beta-Si3N4 in P63/m, Sn on Si's site, charge 0, atom: N with 2 Si at 1.70 Å and 1 Sn at 1.97 Å, 2.0 Å from the defect; HSE06 ΔSCF on r²SCAN geometries (remark: such values missed their lab check); core-level N 1s binding-energy shift (relative to the same site in the perfect crystal) -0.31 eV; core-level N 1s binding-energy shift (relative to the mean over N's sites in the perfect crystal) -0.21 eV
pristine Ru(0001), N atom (bonded to 2 C and Si, and to Ru of the surface; one of 2 alike) of intact adsorbed SiMe2(NMe2)2, surface coverage 0.99 nm⁻²; PBEsol ΔSCF on r²SCAN+rVV10 geometries (remark: not checked against measurements); core-level N 1s binding-energy shift (relative to N bonded to 2 C and Si in gaseous SiMe2(NMe2)2, after adding the adsorbate-free surface's work function) 1.14 eV
w-AlN, complex formed by Ga on the Al site and a N-site vacancy, charge -1, atom: N with 3 Al at 1.86 to 1.87 Å and 1 Ga at 2.04 Å, 2.0 Å from the defect; PBEsol ΔSCF on r²SCAN geometries (remark: such values missed their lab check); core-level N 1s binding-energy shift (relative to the perfect crystal) -0.82 eV
amorphous HfO<sub>2</sub> with a surface OH density of 6.7 nm⁻², N atom (bonded to 2 H and C, and to Hf of the surface; donating an H bond to O) of intact adsorbed aniline, surface coverage 0.84 nm⁻²; r²SCAN ΔSCF on r²SCAN+rVV10 geometries (remark: not checked against measurements; one small patch, and a learned potential made the glass); core-level N 1s binding-energy shift (relative to N bonded to 2 H and C in gaseous aniline) -0.96 eV; initial-state part of the N 1s shift (relative to N bonded to 2 H and C in gaseous aniline) 0.42 eV; final-state (screening) part of the N 1s shift (relative to N bonded to 2 H and C in gaseous aniline) -1.38 eV
amorphous SiO<sub>2</sub> with a surface OH density of 4.1 nm⁻², N atom (in C5H15N2Si; bonded to 2 C and Si) of the adsorbed product of the step O-H* + SiMe2(NMe2)2 → O-SiMe(NMe2)2* + CH4, surface coverage 0.69 nm⁻²; r²SCAN ΔSCF on r²SCAN+rVV10 geometries (remark: not checked against measurements; one small patch, and a learned potential made the glass; the surface is metastable, as it has a lower form; the product may have lower forms); core-level N 1s binding-energy shift (relative to N bonded to 2 C and Si in gaseous SiMe2(NMe2)2) 0.27 eV; initial-state part of the N 1s shift (relative to N bonded to 2 C and Si in gaseous SiMe2(NMe2)2) 0.90 eV; final-state (screening) part of the N 1s shift (relative to N bonded to 2 C and Si in gaseous SiMe2(NMe2)2) -0.63 eV
Al<sub>0.25</sub>Ga<sub>0.75</sub>N capped with Si<sub>3</sub>N<sub>4</sub> on its polar surfaces, N atom (bonded to 1 H at 1.04 Å, 2 Si at 1.78 to 1.89 Å and 1 Ga at 2.17 Å; 1.5 Å into the amorphous Si3N4 from the interface at the metal face (0001) of Al0.25Ga0.75N) in a stack; HSE06 ΔSCF (remark: atoms' shifts narrowly missed their lab check; one small model of the interface; includes this model's interface dipole); core-level N 1s binding-energy shift (relative to the mean line inside the Al0.25Ga0.75N) 1.37 eV
bare CoSi2(111), ending in a Si-Co-Si trilayer, N atom (bonded to 2 C and Si, and to Si of the surface) of intact adsorbed SiH3(NEt2), coverage 0.91 per nm²; PBEsol ΔSCF on r²SCAN+rVV10 geometries (remark: not checked against measurements; at best metastable, as a reacted form is lower); core-level N 1s binding-energy shift (relative to N bonded to 2 C and Si in gaseous SiH3(NEt2), after adding the adsorbate-free surface's work function) 0.72 eV
beta-Ga<sub>2</sub>O<sub>3</sub>, complex formed by N on the O site and an O-site vacancy, charge +1, on the Ga site with 4 O at 1.84 to 1.87 Å, the O site with 4 Ga at 1.87 to 2.08 Å and the O site with 4 Ga at 1.87 to 2.08 Å, atom: N with 4 Ga at 1.89 to 2.02 Å, part of the defect; HSE06 ΔSCF on r²SCAN geometries (remark: such values missed their lab check); core-level N 1s binding-energy shift (relative to N on O's site at charge -1) 1.24 eV
pristine Mo(110), N atom (bonded to 2 C and Hf) of intact adsorbed Hf(NMe2)4, surface coverage 0.89 nm⁻²; r²SCAN ΔSCF on r²SCAN+rVV10 geometries (remark: not checked against measurements; the hole is probably overscreened in this small cell; a charge-transfer final state, so the main line may lie higher); core-level N 1s binding-energy shift (relative to N bonded to 2 C and Hf in gaseous Hf(NMe2)4, after adding the adsorbate-free surface's work function) 0.00 eV; final-state (screening) part of the N 1s shift (relative to N bonded to 2 C and Hf in gaseous Hf(NMe2)4, after adding the adsorbate-free surface's work function) -1.61 eV
h-BN, H at an interstitial site, at the measured lattice, charge -1, atom: N with 3 B at 1.42 to 1.54 Å, 2.2 Å from the defect; PBEsol ΔSCF on r²SCAN geometries (remark: such values missed their lab check); core-level N 1s binding-energy shift (relative to the perfect crystal) -1.88 eV
OH-terminated anatase TiO<sub>2</sub>(001) (4.7 terminal OH nm⁻²), N atom (in C4H12N, which has no bond to the surface; bonded to 3 H and C; donating 2 H bonds to O) of reacted BuNH2 (turned into C4H12N (with H from the slab, with no bond to the surface)), surface coverage 0.78 nm⁻²; r²SCAN ΔSCF on r²SCAN+rVV10 geometries (remark: not checked against measurements; the real surface's full reconstruction is left out; other products may be lower); core-level N 1s binding-energy shift (relative to N bonded to 2 H and C in gaseous BuNH2) 2.49 eV; initial-state part of the N 1s shift (relative to N bonded to 2 H and C in gaseous BuNH2) 3.93 eV; final-state (screening) part of the N 1s shift (relative to N bonded to 2 H and C in gaseous BuNH2) -1.44 eV
(111) surface of TiN with a full oxygen overlayer where the next nitrogen layer would lie and hydrogen on every third oxygen atom, N atom (in C6H19N2Si, which has no bond to the surface; bonded to H, 2 C and Si; donating an H bond to O) of reacted SiMe2(NMe2)2 (turned into C6H19N2Si (with H from the slab, with no bond to the surface)), surface coverage 1.08 nm⁻²; RPBE ΔSCF on r²SCAN+rVV10 geometries (remark: not checked against measurements; an idealized termination; other products may be lower; the hole is probably overscreened in this small cell; a charge-transfer final state, so the main line may lie higher); core-level N 1s binding-energy shift (relative to N bonded to 2 C and Si in gaseous SiMe2(NMe2)2, after adding the adsorbate-free surface's work function) 1.67 eV
SiO2 on GaN(1-100), N atom (bonded to 4 Ga at 1.94 to 1.96 Å; 6.2 Å into the GaN from the interface) in a stack; HSE06 ΔSCF (remark: atoms' shifts narrowly missed their lab check; one small model of the interface); core-level N 1s binding-energy shift (relative to the mean line inside the GaN) 0.00 eV
pristine Rh(111), N atom (in C4H13NSi2; bonded to H and 2 Si, and to Rh of the surface) of reacted SiMe3(NHSiMe3) (split into C4H13NSi2 (on Rh) and 2 × CH3 (on Rh)), surface coverage 1.01 nm⁻²; RPBE ΔSCF on r²SCAN+rVV10 geometries (remark: not checked against measurements; other products may be lower); core-level N 1s binding-energy shift (relative to N bonded to H and 2 Si in gaseous SiMe3(NHSiMe3), after adding the adsorbate-free surface's work function) 0.01 eV
Si<sub>0.5</sub>Ge<sub>0.5</sub>(100)-(2×1):H with one H per dimer atom, N atom (in C6H18N3Sn; bonded to 2 C and Sn; one of 3 alike) of reacted Sn(NMe2)4 (split into C6H18N3Sn (on Ge) and C2H6N (on Si)), surface coverage 0.82 nm⁻²; PBEsol ΔSCF on r²SCAN+rVV10 geometries (remark: not checked against measurements; one random arrangement of the alloy; other products may be lower); core-level N 1s binding-energy shift (relative to N bonded to 2 C and Sn in gaseous Sn(NMe2)4) -1.11 eV
TiN(001)/m-HfO<sub>2</sub>(010)/TiN(001) (+3.7 O/nm²), N atom (bonded to 6 Ti at 2.08 to 2.17 Å; 3.0 Å from the defect's centre; 2.1 Å into the electrode from the electrode's outer plane) at an N vacancy (4.2 Å into the electrode from the electrode's outer plane) in a stack; PBEsol ΔSCF on r²SCAN geometries (remark: atoms' shifts narrowly missed their lab check; one small model of the interface); core-level N 1s binding-energy shift (relative to the same atom without the defect) 0.17 eV; initial-state part of the N 1s shift (relative to the same atom without the defect) 0.11 eV; final-state (screening) part of the N 1s shift (relative to the same atom without the defect) 0.06 eV